{"formula": "ZnY4N3", "sg": "P63/mmc, #194", "case": "V_Y× center (6-fold site), 48 atoms per supercell", "xc": "PBEsol", "density of states N(E) averaged over approximately EF ± 0.4 eV [states/eV per atom]": 0.437}
{"formula": "Pt2CaO4", "sg": "P42/mmc, #131", "case": "Cu_Pt center, sublattice concentration 1/8", "xc": "HSE06", "density of states N(E) averaged over approximately EF ± 0.4 eV [states/eV per atom]": 0.338}
{"formula": "In2TeS", "sg": "R3m", "case": "sheet, 3 layers", "xc": "HSE06+D3", "avg. NN distance rNN [Å]": 2.684, "thickness excluding van der Waals radii [Å]": 22.62, "mean spacing of neighbouring layers [Å]": 8.670}
{"formula": "Sn2Ni2BaO7", "sg": "I4/mmm, #139", "xc": "HSE06", "remark": "not the ground state", "density of states N(E) averaged over approximately EF ± 0.4 eV [states/eV per atom]": 0.000, "maximum local spin moment [μ_B]": 1.752}
{"formula": "CsLaS2", "sg": "R-3m", "xc": "HSE06", "calculated band gap [eV]": 3.4}
{"formula": "MgFe3C", "sg": "Pm-3m", "xc": "r2SCAN", "remark": "doubtful", "GH [GPa]": 38.45, "Young's modulus (Voigt–Reuss–Hill average) [GPa]": 105.9, "elastic modulus C11 [GPa]": 235.7, "elastic modulus C12 [GPa]": 96.57, "elastic modulus C44 [GPa]": 25.27, "νH": 0.377}
{"formula": "ZnAu4Mg3(110) surface", "sg": "P4/mmm, #123", "case": "6.9 Å thick layer", "xc": "vdW-DF2", "remark": "doubtful: it includes the strain energy of another functional's geometry", "specific surface energy [J m⁻²]": 0.5}
{"formula": "NiFeB", "sg": "Pnma, #62", "xc": "r2SCAN", "remark": "doubtful: it includes the strain energy of another functional's geometry", "E_f [eV atom⁻¹]": -0.2}
{"formula": "Ti3MgO6(11-20) surface", "sg": "R-3, #148", "case": "5.2 Å thick layer", "xc": "HSE06", "ionization potential (IP) [eV]": 4.8}
{"formula": "ScPdP", "sg": "Pnma", "case": "neutral Pd-on-P antisite, 24-atom cell, from the pure elements", "xc": "r2SCAN", "formation energy [eV]": 2.5}
{"formula": "Al3La12Mg", "sg": "P4/mmm, #123", "case": "Mg_La× center (site 1 of 5), 32 atoms per supercell", "xc": "r²SCAN+SOC", "density of states N(E) averaged over approximately EF ± 0.4 eV [states/eV per atom]": 1.125}
{"formula": "RbH2OF", "sg": "Pnma, #62", "case": "Br_F center, sublattice concentration 1/8", "xc": "SevenNet-0 (machine-learned potential)", "substitution energy E_sub [eV]": 2.3}
{"formula": "Fe2CsSe3(110) surface", "sg": "Cmcm, #63", "case": "22.1 Å thick layer", "xc": "r2SCAN", "density of states N(E) averaged over approximately EF ± 0.2 eV [states/eV per atom]": 0.442, "spin polarization P close to the Fermi level [%]": 89.15, "maximum local spin moment [μ_B]": 2.338}
{"formula": "CrNb2Ta2C5", "sg": "R-3m, #166", "xc": "PBEsol+DMFT", "largest long-lived d-shell local moment in the paramagnetic state [μ_B]": 1.579, "maximum equal-time d-shell moment [μ_B]": 2.365}
{"formula": "Zn3AgBa2Sb4", "sg": "C222, #21", "case": "Pb_Sb center (site 1 of 3), sublattice concentration 1/12", "xc": "PBEsol+D3(BJ)", "remark": "doubtful: it includes the strain energy of another functional's geometry", "substitution energy E_sub [eV]": 0.5}
{"formula": "VMoSe3Te", "sg": "P3m1, #156", "case": "Sb_V center, sublattice concentration 1/4", "xc": "rev-vdW-DF2", "density of states N(E) averaged over approximately EF ± 0.4 eV [states/eV per atom]": 0.403, "spin polarization P close to the Fermi level [%]": 2.76, "net spin magnetization integrated over the cell [μ_B]": 2.818, "maximum local spin moment [μ_B]": 0.963}
{"formula": "Sn2NbHfS8", "sg": "P3m1, #156", "case": "Br_S center (site 7 of 8), sublattice concentration 1/24", "xc": "rVV10", "remark": "doubtful: the cells may differ in a second way, such as a distortion that only some of them made, so their differences needn't come from the stated change", "substitution energy E_sub [eV]": -0.1}
{"formula": "zinc cyanamide", "sg": "R-3m, #166", "xc": "mBJ", "effective mass of electrons [m_e]": 0.76}
{"formula": "Ga3Ba2Si", "sg": "Fmmm, #69", "case": "V_Ga× center (site 1 of 2), 24 atoms per supercell", "xc": "r²SCAN+D4+SOC", "density of states N(E) averaged over approximately EF ± 0.4 eV [states/eV per atom]": 0.517}
{"formula": "RhIrCa2Ge4", "sg": "Amm2, #38", "case": "Zn_Ge center (next to 1 Ge, 2 Ir and 1 Rh), sublattice concentration 1/16", "xc": "HSEsol", "density of states N(E) averaged over approximately EF ± 0.4 eV [states/eV per atom]": 0.318}
{"formula": "CuYSi(11-20) surface", "sg": "P-6m2, #187", "case": "12.2 Å thick layer", "xc": "TM", "WF [eV]": 4.0}
{"formula": "TaZrHfSe6", "case": "Ta_Hf× center in a sheet, relative to the pure elements, supercell of 36 atoms", "xc": "BLYP", "remark": "doubtful: it includes the strain energy of another functional's geometry", "formation energy [eV]": 1.6}
{"formula": "Ni2MnFe", "sg": "P4/mmm", "xc": "RPA@PBEsol", "remark": "doubtful: it includes the strain energy of another functional's geometry", "ΔH_mix relative to NiFe (P4/mmm) and NiMn (P4/mmm) [meV per atom]": 154.2}
{"formula": "Ge2STe", "sg": "Pmc21, #26", "case": "freestanding sheet, 1 monolayer", "xc": "optB88-vdW", "remark": "doubtful", "effective mass of electrons [m_e]": 0.19}
{"formula": "plutonium(010) surface", "sg": "Fddd, #70", "case": "9.7 Å thick layer", "xc": "SevenNet-l3i5 (machine-learned potential)", "specific surface energy [J m⁻²]": 0.8}
{"formula": "Ba2Pt3ZnSi4", "sg": "C222", "case": "La substituting for Ba, 1 in 6", "xc": "BEEF-vdW", "remark": "doubtful: it includes the strain energy of another functional's geometry", "substitution energy E_sub [eV]": -1.3}
{"formula": "scheelite-type zirconium silicate", "case": "Ru_Zr center, sublattice concentration 1/4", "xc": "r2SCAN", "unit cell dimension a [Å]": 4.719, "c lattice constant [Å]": 10.58, "⟨d⟩ from the doped site to its 8 NNs [Å]": 2.225, "change in average atomic volume [%]": -0.442}
{"formula": "AgCd2AlSe4", "sg": "I-42m", "case": "(100) surface, 12.0 Å film", "xc": "r2SCAN", "calculated band gap [eV]": 1.3}
{"formula": "AlRu4TiHf2", "sg": "Pmmm, #47", "xc": "MACE-MPA-0 (machine-learned potential)", "GH [GPa]": 109.7, "Young's modulus (Voigt–Reuss–Hill average) [GPa]": 280.6, "max. Γ phonon freq. (computed cell) [cm-1]": 287.7, "ΔH_mix relative to Hf3Ru4Al (Pmmm) and Ti3Ru4Al (Pmmm) [meV per atom]": 21.41, "νH": 0.279, "longitudinal wave speed cL in a polycrystal [km/s]": 5.664}
{"formula": "FeCo4Ga3", "sg": "P4/mmm", "case": "neutral Co-on-Ga antisite (8-fold site), 32-atom cell, from the pure elements", "xc": "r²SCAN+rVV10", "remark": "doubtful", "formation energy [eV]": 0.6}
{"formula": "L12 Ir3V(311) surface", "case": "3.4 Å thick layer", "xc": "PBEsol", "WF [eV]": 4.8}
{"formula": "AlNi2V(110) surface", "sg": "P4/mmm, #123", "case": "7.5 Å thick layer", "xc": "PBEsol", "specific surface energy [J m⁻²]": 2.2}